Calculated properties

CoCuAl2 [P-6m2] | PBEsol | DOS near EF (about ±0.2 eV): 0.493 states/eV per atom | electron spin polarization in an energy window around EF: -8.56 % | highest spin magnetic moment among all atomic sites: 0.755 μB